First-principles data

hexagonal GaS, shear strain of +3.38% between the [1-100] and [11-20] directions; rVV10; energy relative to the unstrained cell 3.059 meV/atom; shear stress 1.302 GPa